| Crystal | System | Method | Remark | Common logarithm of the reaction rate constant over the barrier (s⁻¹) at T = 400 °C | Common logarithm of the reaction rate constant over the barrier (s⁻¹) at T = 600 °C | Common logarithm of the reaction rate constant over the barrier (s⁻¹) at T = 800 °C | Common logarithm of the reaction rate constant over the barrier (s⁻¹) at T = 1000 °C |
|---|---|---|---|---|---|---|---|
| H/Si(001)-(2×1), H-covered everywhere but the reaction site | reaction SiCl3* + H* → SiCl2* + HCl(g) (elimination from an adsorbed fragment; the group's Cl leaves with the other site's H, and its Si atom bonds to that site) at the two atoms of one dimer (Si-SiCl3 and Si-H), cell cross-section 2.36 nm² parallel to the surface | transition-state theory on ωB97M-V//r²SCAN+rVV10 with a CCSD(T) cluster correction | not checked against measurements | -11.0 | -5.4 | -1.8 | 0.6 |